With PET-OMat-S (machine-learned potential), we obtain for rhombohedral Hf2Cr3Mn in R-3m (under uniaxial strain of +1.2% in the [11-20] direction) (remark: without LO-TO splitting) a highest phonon wavenumber at q = 0 (without LO–TO splitting) of 342 1/cm.
Calculations on rhombohedral Cd2Fe3Si in R-3m with SevenNet-0 (machine-learned potential) (remark: without LO-TO splitting) yield a highest phonon wavenumber at q = 0 (without LO–TO splitting) of 383 1/cm.
With SevenNet-0 (machine-learned potential), we obtain for HfZrMoCu in P4mm (remark: doubtful: it relaxed to a cell whose proportions differ from the given one's by over 8%; without LO-TO splitting) a highest phonon wavenumber at q = 0 (without LO–TO splitting) of 146 1/cm.
Calculations on orthorhombic RbCa2Cl5 in Immm (pressure: 1.5 GPa) with DFT (r2SCAN) (remark: without LO-TO splitting) yield a highest phonon wavenumber at q = 0 (without LO–TO splitting) of 277 1/cm.
Calculations on tetragonal MoNiGa in I4mm (using the TaNiGa cell parameters) with hybrid DFT (HSE06) (remark: without LO-TO splitting) yield a highest phonon wavenumber at q = 0 (without LO–TO splitting) of 221 1/cm.
With DFT (PBEsol), we obtain for hexagonal LiBaP in P-6m2 (remark: without LO-TO splitting) a highest phonon wavenumber at q = 0 (without LO–TO splitting) of 388 1/cm.
Calculations on orthorhombic Y2AsSe in Pmmn with DFT (PBEsol) (remark: without LO-TO splitting) yield a highest phonon wavenumber at q = 0 (without LO–TO splitting) of 225 1/cm.
With SevenNet-l3i5 (machine-learned potential), we obtain for trigonal CoBi2O6 in P-31m (under uniaxial strain of +0.8% in the [0001] direction) (remark: without LO-TO splitting) a highest phonon wavenumber at q = 0 (without LO–TO splitting) of 493 1/cm.